Within HSE06 ΔSCF on r2SCAN geometries, a Zn atom (neighbours O at 1.90, 1.91 and 2.12 Å; H at 1.63 Å; nearest metal Ga at 3.00 Å; 1.63 Å from the defect) at an O vacancy holding two H (charge 0; as two H on metals; the missing O was bonded to 2 Ga and 1 Zn; nearest metals Ga at 1.7 Å, Ga at 1.9 Å, Zn at 2.0 Å, Zn at 3.8 Å and In at 3.9 Å) in InGaZnO4 in the amorphous state (remark: not checked against measurements; a learned potential made the glass) is found to have a Zn 2p BE shift vs. mean Zn BE of the defect-free film of 0.43 eV.